Ni2CoPb (F-43m, #216)
functional: MGGAC
density of electronic states g(E) within roughly 0.2 eV on either side of the Fermi level: 0.696 states/eV per atom
⟨v_F⟩: 4.987 10⁵ m/s
spin polarization ratio near the Fermi energy: -40.77 %
max. atomic spin moment m_s: 1.772 μ_B

Mg2Al2Se5 (P-3m1, #164), +4.5% [1-100]/[0001] shear strain
functional: r²SCAN
electron band mass: 0.21 m0

SiC2N4 (Pn-3m, #224), biaxial ε_∥ = +2%, (001) plane
functional: DSH
remark: doubtful: the step to a band edge, which was taken from another method's bands, may not hold here
calculated E_g: 7.47 eV

BaNdPt4 (F-43m)
functional: MACE-MPA-0 (machine-learned potential)
E_f: -0.84 eV atom⁻¹

KBaP (F-43m)
functional: HSE06
calculated minimum vertical band gap: 2.033 eV
median photon energy hν for optical transitions: 4.458 eV

Ir2Co5 (R-3m, #166), biaxial ε_∥ = +1.5%, (0001) plane
functional: PET-OMat-S (machine-learned potential)
elastic strain energy: 8.108 meV/atom
mean biaxial stress (tension positive): 6.807 GPa

Ti3WAl2 (P4/mmm, #123)
functional: PBEsol
calculated E_g: 0.00 eV

CO2 (P42/mnm, #136)
functional: SCAN0
calculated minimum vertical band gap: 10.00 eV

InGa3Te2Se2 (Cm, #8), -2% strain applied along the [010] axis
functional: rev-vdW-DF2
elastic strain energy: 2.347 meV/atom
axial stress under uniaxial loading (tensile positive): -1.278 GPa

InAl7N2P6 (Pmm2, #25), +2.4% uniaxial deformation along [010], cell otherwise fixed
functional: GFN1-xTB (tight binding)
elastic strain energy: 4.115 meV/atom
axial stress under uniaxial loading (tensile positive): 2.652 GPa

TaNbN (P4/nmm, #129)
functional: BEEF-vdW
E_f: -0.65 eV atom⁻¹

CaLaPd2Si4 (Amm2, #38)
functional: N12
cell volume per atom: 18.2 Å3/atom

Fe5Ge (P-3m1), no spin
functional: mBEEF
cell volume per atom: 10.5 Å3/atom

Cs2RuCl5Br (I4mm, #107), +0.75% strain applied along the [100] axis
functional: r²SCAN
magnetization M: 0.22 μB/atom

Pt2NiAl4 (R-3m, #166)
functional: HSE06
remark: without LO-TO splitting
highest-frequency Γ mode without LO–TO splitting: 339 cm-1

V4C2InSn (P-6m2, #187)
functional: HSE06
cell volume per atom: 13.0 Å3/atom

LiYbAg2Sb2 (P-3m1, #164), biaxial ε_∥ = -1.5%, (0001) plane
functional: v2-sregTM
density of electronic states g(E) within roughly 0.2 eV on either side of the Fermi level: 0.093 states/eV per atom

LaCrSe3 (R-3, #148)
functional: LDA
magnetization M: 0.00 μB/atom

Rb2ZnSnTe4 (I-42m, #121), -1% strain applied along the [001] axis
functional: GLLB-SC
calculated E_g: 1.68 eV

Hf2ZrNbS8 (P3m1, #156)
functional: rMS-RPBEl
density of electronic states g(E) within roughly 0.4 eV on either side of the Fermi level: 0.218 states/eV per atom

AuGa (Pnma)
functional: r²SCAN
elastic-constant Debye temperature T_D: 217.0 K

Y4Sc3 (I4/mmm)
functional: LDA
density of electronic states g(E) within roughly 0.2 eV on either side of the Fermi level: 1.523 states/eV per atom

VPt3Se4Te4 (P3m1), spins alternating (10-10) planes
functional: HSE06+D3(BJ)
calculated E_g: 0.00 eV

NpSi2 (C2/c), +4.5% biaxial strain in the (001) plane
functional: r²SCAN
magnetization M: 0.00 μB/atom